Q: What does harmonic transition-state theory on rev-vdW-DF2 give for ligand loss from Rh(acac)(CH3C(O)CHC(CH2)O)* to give Rh(acac)* and CH3C(O)CHC(CH2)O* on Rh(100) (acac: acetylacetonate) (remark: this method missed its lab check on barriers; DFT didn't follow the whole path)?
A: The log10 of the forward rate constant in s⁻¹ (200 °C) is 0.6, the log10 of the forward rate constant in s⁻¹ (300 °C) is 2.9, the log10 of the forward rate constant in s⁻¹ (400 °C) is 4.5 and the log10 of the backward rate constant in s⁻¹ (300 °C, per site at unit coverages) is 0.5.

Q: What does harmonic transition-state theory on rev-vdW-DF2 give for the reaction HCHO* → HCO* + H* on Ru(0001) precovered with 3.1 Me-amd per nm² (1.59 nm² cell, Me-amd: N,N'-dimethylacetamidinate) (remark: this method missed its lab check on clean surfaces' barriers)?
A: The log10 of the forward rate constant in s⁻¹ (200 °C) is 13.0, the log10 of the forward rate constant in s⁻¹ (300 °C) is 13.0 and the log10 of the forward rate constant in s⁻¹ (400 °C) is 13.0.

Q: What does harmonic transition-state theory on optB88-vdW//rev-vdW-DF2 give for the reaction MoCp(CO)2(NO)* → MoCp(CO)(NO)* + CO* on Mo(111) (remark: the same calculation in rev-vdW-DF2 missed its lab check on barriers; an adsorbate's ring lies on the surface, and has nearly left its metal; it probably has a faster way to split)?
A: The log10 of the forward rate constant in s⁻¹ (200 °C) is 12.0, the log10 of the forward rate constant in s⁻¹ (300 °C) is 12.3 and the log10 of the forward rate constant in s⁻¹ (400 °C) is 12.4.

Task: estimate the harmonic transition-state theory on optB88-vdW//rev-vdW-DF2 result for Al(C2H5)Cl2(ads) → AlCl2(ads) + C2H5(ads) on mixed-terminated (Al/Ru) RuAl(110) (remark: the same calculation in rev-vdW-DF2 missed its lab check on barriers).
Answer: log10 of the forward rate constant in s⁻¹ (200 °C) 8.1, log10 of the forward rate constant in s⁻¹ (300 °C) 9.0, log10 of the forward rate constant in s⁻¹ (400 °C) 9.6, log10 of the backward rate constant in s⁻¹ (300 °C, per site at unit coverages) 10.5 and log10 of the reaction probability per collision from the gas (300 °C) 0.0

Q: What does harmonic transition-state theory on RPBE//rev-vdW-DF2 give for the reaction Ir(Cp)* → Ir* + (Cp)* on Ir(100) (remark: DFT didn't follow the whole path)?
A: The log10 of the forward rate constant in s⁻¹ (200 °C) is -10.4, the log10 of the forward rate constant in s⁻¹ (300 °C) is -6.6, the log10 of the forward rate constant in s⁻¹ (400 °C) is -4.0 and the log10 of the backward rate constant in s⁻¹ (300 °C, per site at unit coverages) is -2.3.

Q: What does harmonic transition-state theory on rev-vdW-DF2 give for the reaction CH3CNCH3* → CH3CNCH2* + H* on Al/Cu-terminated θ-CuAl2(101) (remark: this method missed its lab check on barriers)?
A: The log10 of the forward rate constant in s⁻¹ (200 °C) is 2.7, the log10 of the forward rate constant in s⁻¹ (300 °C) is 4.4, the log10 of the forward rate constant in s⁻¹ (400 °C) is 5.5 and the log10 of the backward rate constant in s⁻¹ (300 °C, per site at unit coverages) is 7.7.

Q: What does harmonic transition-state theory on rev-vdW-DF2 give for the reaction SiH2Cl2* → SiH2Cl* + Cl* on Si-terminated NbSi2(10-12) precovered with 9.1 Cl per nm² (1.53 nm² cell) (remark: this method missed its lab check on clean surfaces' barriers; the surface itself rearranges; the layer rearranges into a lower form than its reference; an adsorbed state may be short-lived; it may split as it lands; the layer has a lower arrangement that the search missed; counts from the reactant's rearranged layer; the top may be too high, as its layer is in a higher form than the reactant's; the search may have missed a lower arrangement of the layer; may include a further rebuilding of the surface; only an estimate, as no saddle converged)?
A: The log10 of the forward rate constant in s⁻¹ (200 °C) is -7.8, the log10 of the forward rate constant in s⁻¹ (300 °C) is -4.7 and the log10 of the forward rate constant in s⁻¹ (400 °C) is -2.5.

Q: What does harmonic transition-state theory on rev-vdW-DF2 give for *CH2CH(CH2)O → *CH2CHCH2 + *O over Pt(111) (remark: this method missed its lab check on barriers)?
A: The log10 of the forward rate constant in s⁻¹ (200 °C) is 1.7, the log10 of the forward rate constant in s⁻¹ (300 °C) is 3.7, the log10 of the forward rate constant in s⁻¹ (400 °C) is 5.2 and the log10 of the backward rate constant in s⁻¹ (300 °C, per site at unit coverages) is 0.8.

Task: estimate the harmonic transition-state theory on RPBE//rev-vdW-DF2 result for the reaction NiF2* → NiF* + F* on Ni/Si-terminated NiSi(010) (axes b < a < c).
Answer: log10 of the forward rate constant in s⁻¹ (200 °C) 11.9, log10 of the forward rate constant in s⁻¹ (300 °C) 12.0, log10 of the forward rate constant in s⁻¹ (400 °C) 12.1 and log10 of the backward rate constant in s⁻¹ (300 °C, per site at unit coverages) -1.1

Task: estimate the harmonic transition-state theory on r2SCAN+rVV10//rev-vdW-DF2 result for the reaction Cu(dmap)2* + H* → Cu(dmap)* + Hdmap* on Al/Cu-terminated η2-CuAl(001) (axes b < c < a) (Hdmap: 1-dimethylamino-2-propanol, dmap: 1-dimethylamino-2-propoxide) (remark: the same calculation in rev-vdW-DF2 missed its lab check on barriers).
Answer: log10 of the forward rate constant in s⁻¹ (200 °C, per site at unit coverages) -5.8, log10 of the forward rate constant in s⁻¹ (300 °C, per site at unit coverages) -2.1, log10 of the forward rate constant in s⁻¹ (400 °C, per site at unit coverages) 0.4 and log10 of the backward rate constant in s⁻¹ (300 °C, per site at unit coverages) 2.1

Q: What does harmonic transition-state theory on r2SCAN+rVV10//rev-vdW-DF2 give for the reaction MoO2Cl2(a) + H(a) → MoO2Cl(a) + HCl(a) on Si-terminated (112) tetragonal MoSi2 precovered to 7.3 H per nm² (surface cell area 1.24 nm²) (remark: the same calculation in rev-vdW-DF2 missed its lab check on clean surfaces' barriers; the surface itself rearranges; the layer rearranges into a higher form than its reference, and a lower one may exist; an adsorbed state may be short-lived; it may split as it lands; the barrier may be far too high, as the path may not begin at the reactant's lowest pose; may be too fast, as any rise to the separated fragments isn't counted)?
A: The log10 of the forward rate constant in s⁻¹ (200 °C, per site at unit coverages) is -19.8, the log10 of the forward rate constant in s⁻¹ (300 °C, per site at unit coverages) is -13.9 and the log10 of the forward rate constant in s⁻¹ (400 °C, per site at unit coverages) is -9.8.

Task: estimate the harmonic transition-state theory on RPBE//rev-vdW-DF2 result for the reaction Co(acac)2* → Co(acac)* + acac* on Si-terminated CoSi2(111) precovered with 4.7 I per nm² (1.49 nm² cell, acac: acetylacetonate) (remark: getting through the layer probably has a higher barrier; may be too fast, as any rise to the separated fragments isn't counted; the reactant is unbound in this method, so this means little).
Answer: log10 of the forward rate constant in s⁻¹ (200 °C) -2.3, log10 of the forward rate constant in s⁻¹ (300 °C) 0.2 and log10 of the forward rate constant in s⁻¹ (400 °C) 2.0

Q: What does harmonic transition-state theory on RPBE//rev-vdW-DF2 give for H2* + I* ⟶ HI* + H* over the Si termination of HfSi(210) (axes b < c < a)?
A: The log10 of the forward rate constant in s⁻¹ (200 °C, per site at unit coverages) is -3.1, the log10 of the forward rate constant in s⁻¹ (300 °C, per site at unit coverages) is -0.5, the log10 of the forward rate constant in s⁻¹ (400 °C, per site at unit coverages) is 1.4 and the log10 of the backward rate constant in s⁻¹ (300 °C, per site at unit coverages) is 10.4.

Q: What does harmonic transition-state theory on rev-vdW-DF2 give for the reaction HfCpNCl2* → HfCpCl2* + N* on Hf/N-terminated HfN(100) (remark: this method missed its lab check on barriers; the saddle has no imaginary mode on a rigid slab)?
A: The log10 of the forward rate constant in s⁻¹ (200 °C) is -8.5, the log10 of the forward rate constant in s⁻¹ (300 °C) is -4.8, the log10 of the forward rate constant in s⁻¹ (400 °C) is -2.3 and the log10 of the backward rate constant in s⁻¹ (300 °C, per site at unit coverages) is 10.8.

Task: estimate the harmonic transition-state theory on r2SCAN+rVV10//rev-vdW-DF2 result for the reaction AlCpCl2* → AlCl2* + (Cp)* on Al-terminated D023-ZrAl3(110) (remark: the same calculation in rev-vdW-DF2 missed its lab check on barriers).
Answer: log10 of the forward rate constant in s⁻¹ (200 °C) 9.2, log10 of the forward rate constant in s⁻¹ (300 °C) 9.9, log10 of the forward rate constant in s⁻¹ (400 °C) 10.3, log10 of the backward rate constant in s⁻¹ (300 °C, per site at unit coverages) 10.5 and log10 of the reaction probability per collision from the gas (300 °C) 0.0

Task: estimate the harmonic transition-state theory on rev-vdW-DF2 result for the reaction Al(CH3)3* → Al(CH3)2* + CH3* on Al/Ni-terminated NiAl(110) precovered with 3.0 (EtCp) per nm² (surface cell area 1.64 nm²) (remark: this method missed its lab check on clean surfaces' barriers; it may split as it lands; the saddle has no imaginary mode on a rigid slab; the layer rearranges into a higher form than its reference, and a lower one may exist).
Answer: log10 of the forward rate constant in s⁻¹ (200 °C) 1.9, log10 of the forward rate constant in s⁻¹ (300 °C) 3.6 and log10 of the forward rate constant in s⁻¹ (400 °C) 4.7